Calculated properties

Within revPBE+D3(BJ), the (010) surface plane of Ga2AlP2As (Cm) (5.9 Å thick film) (remark: doubtful: it includes the strain energy of another functional's geometry) is found to have a γ_surf of 1.2 J m⁻².

Within DFT-r2SCAN, the (010) surface of Fe3CoNi2 (C2/m) (7.2 Å film) (remark: doubtful: it includes the strain energy of another functional's geometry) is found to have a γ_surf of 2.5 J m⁻².

The (100) surface plane of YSc2InN4 (I-4m2) (6.9 Å thick film) was studied in PET-OMAD-S (machine-learned potential), where its γ_surf equals 1.1 J m⁻².

The (10-10) surface plane of InScO3 (P6_3/mmc) (12.0 Å thick film) was studied in DFT (LDA) (remark: doubtful: it includes the strain energy of another functional's geometry), where its γ_surf equals 1.4 J m⁻².

The (010) surface plane of CoPtAl2 (Pmc2_1) (5.2 Å thick film) was studied in SevenNet-0 (machine-learned potential), where its γ_surf equals 1.4 J m⁻².

Within PBE+D3(BJ), the (11-20) surface plane of ZnPbNP (P3m1) (7.5 Å thick film) (remark: doubtful: it includes the strain energy of another functional's geometry) is found to have a γ_surf of 0.9 J m⁻².

Within PET-OMat-S (machine-learned potential), the (100) surface plane of In2S2Se (C2) (4.9 Å thick film) is found to have a γ_surf of 0.2 J m⁻².

Within WC, the (001) surface plane of MoPt2-type VNi2 (7.5 Å thick film) is found to have a γ_surf of 3.4 J m⁻².

The (001) surface plane of PbBi (Fm-3m) (9.6 Å thick film) was studied in WC (remark: doubtful: it includes the strain energy of another functional's geometry), where its γ_surf equals 0.3 J m⁻².

Within vdW-DF2, the (10-10) surface plane of HfZr2N3 (P-3m1) (11.2 Å thick film) (remark: doubtful: it includes the strain energy of another functional's geometry) is found to have a γ_surf of 2.2 J m⁻².

The (100) surface of LiBGeO4 (I-4) (11.4 Å film) was studied in RPBE (remark: doubtful: it includes the strain energy of another functional's geometry), where its γ_surf equals 1.4 J m⁻².

The (010) surface plane of Ti2SiGe (C2/m) (7.3 Å thick film) was studied in r2SCAN+SOC (remark: doubtful: it includes the strain energy of another functional's geometry), where its γ_surf equals 1.7 J m⁻².

Within PBE+D3, the (100) surface plane of KC (Immm) (11.7 Å thick film) (remark: doubtful: it includes the strain energy of another functional's geometry) is found to have a γ_surf of 0.4 J m⁻².

Within r2SCAN+rVV10, the (001) surface plane of RuRhO4 (P2_1/c) (5.1 Å thick film) (remark: doubtful: it includes the strain energy of another functional's geometry) is found to have a γ_surf of 1.8 J m⁻².

Within EAM (force field), the (11-20) surface plane of FePtNi (P3m1) (6.6 Å thick film) is found to have a γ_surf of 2.5 J m⁻².

The (11-20) surface plane of Na3Cl2Br (P-6m2) (4.0 Å thick film) was studied in PBEsol+D3, where its γ_surf equals 0.4 J m⁻².

The (10-10) surface plane of ScHf5 (P-62m) (4.8 Å thick film) was studied in DFT-PBEsol, where its γ_surf equals 2.1 J m⁻².

Within PET-OMat-S (machine-learned potential), the (10-10) surface plane of rubidium manganese tribromide (P6_3/mmc) (19.8 Å thick film) is found to have a γ_surf of 0.0 J m⁻².

Within DFT-PBE, the (110) surface plane of rock-salt magnesium selenide (Fm-3m) (7.8 Å thick film) is found to have a γ_surf of 0.6 J m⁻².

The (10-10) surface plane of NbSiC2 (P6_3mc) (11.0 Å thick film) was studied in DFT-PBE (remark: doubtful: it includes the strain energy of another functional's geometry), where its γ_surf equals 1.5 J m⁻².

The (0001) surface of Cu2Al3 (P-3m1) (5.0 Å film) was studied in EAM (force field), where its γ_surf equals 1.0 J m⁻².

Within DFT-PBE, the (001) surface plane of FeSi-type chromium monosilicide (11.4 Å thick film) (remark: doubtful: it includes the strain energy of another functional's geometry) is found to have a γ_surf of 2.2 J m⁻².

Within MACE-MPA-0 (machine-learned potential), the (100) surface plane of La4N2Se3 (Pnnm) (14.4 Å thick film) is found to have a γ_surf of 0.9 J m⁻².

The (010) surface of Pd3P (Pnma) (11.1 Å film) was studied in DFT-PBEsol, where its γ_surf equals 1.5 J m⁻².